First-principles data

HSE06 hybrid DFT predicts that neutral Ti on the Al site (Ti$_{\mathrm{Al}}$) in TiGaAl in I4$_{1}$/amd (24-atom cell, μ$_{i}$ = μ$_{i}$(pure element)) (remark: doubtful: it includes the strain energy of another functional's geometry) has an E$_{form}$ of 0.65 eV.
SevenNet-l3i5 (machine-learned potential) gives Ag$_{3}$Au$_{5}$Sn$_{8}$ in C2/m a formation energy from the elements of -0.12 eV atom⁻¹.
r2SCAN+SOC predicts that neutral interstitial B (B$_{\mathrm{i}}$) in Sc$_{2}$Pd$_{2}$Ag in P4/mbm (30-atom cell, μ$_{i}$ = μ$_{i}$(pure element)) (remark: doubtful: it includes the strain energy of another functional's geometry) has an E$_{form}$ of 1.03 eV.
PET-OMAD-S (machine-learned potential) gives the (010) surface of MgCd$_{3}$S$_{3}$Se in Cm (8.3-Å-thick slab) a specific surface energy of 0.43 J/m2.
HSEsol predicts that the (100) surface of NaCoF$_{3}$ in Pnma (8.4-Å-thick slab) (remark: not the ground state) has a net magnetic moment μ of 0.60 μB per atom.
GLLB-SC predicts that Ca$_{2}$C$_{3}$ in Pnnm (remark: doubtful) has an electron effective mass m* of 0.73 mₑ.
HSE06+D3(BJ) predicts that a 2D sheet of Sb$_{4}$S$_{2}$SeTe$_{3}$ in Cm (2 layers thick) has a calculated lowest direct bandgap of 0.539 eV and a direction-averaged hole mass m$_{h}$ (harmonic mean) of 0.832 mₑ.
HSE06 hybrid DFT gives CaNi$_{2}$SiAs in I4mm a density of states within about 0.4 eV of the Fermi energy of 0.420 states/eV per atom.
HSE06 hybrid DFT predicts that the (11-20) surface of Ti4InSiC2 in P-6m2 (7.7 Å film) has a density of states within about 0.2 eV of the Fermi energy of 0.308 states/eV per atom.
DFT (PBEsol) gives BeHgZn3Te5 in Imm2 a cell volume per atom of 28.0 A^3/atom.
DFT (PBEsol) predicts that the (110) surface of HfZrAuAg in P4mm (4.9-Å-thick slab) has a work function φ of 4.23 eV.
r2SCAN meta-GGA predicts that a Ti substitutional on W (Ti$_{\mathrm{W}}$) in chi-WCo$_{3}$ (1 in every 6 substituted) has an a of 5.060 Å, a c of 4.072 Å, an average bond length at the dopant site (12 nearest neighbors) of 2.540 Å and a relative change in volume per atom of -0.659 %.
r2SCAN meta-GGA predicts that the (100) surface of Ti$_{2}$NbAl$_{3}$ in Cmmm (9.9-Å-thick slab) has a mean nearest-neighbour (NN) spacing of 2.776 Å, a vertical distance between the film's topmost and bottommost nuclei of 7.973 Å and a shortest interatomic distance d$_{min}$ of 2.746 Å.
SCAN+rVV10 predicts that Hf$_{2}$Zr$_{7}$ in P-62m (remark: doubtful: it includes the strain energy of another functional's geometry) has a formation energy from the elements of 0.02 eV atom⁻¹.
r2SCAN meta-GGA predicts that BaIr in P63/mmc has an a of 5.370 Å, a c of 4.844 Å, a ρ$_{calc}$ of 9.047 g cm⁻³, a mean nearest-neighbour (NN) spacing of 2.875 Å and a shortest interatomic distance d$_{min}$ of 2.422 Å.
r2SCAN meta-GGA gives Fe substituting for Co (site 2 of 3) in Co5Ni6Cu in Cmmm (1 in 15) a density of states within about 0.4 eV of the Fermi energy of 0.808 states/eV per atom, a spin polarization P close to the Fermi level of -67.69 %, a cell spin magnetic moment of 41.41 μB and a maximum site-projected spin moment of 3.051 μB.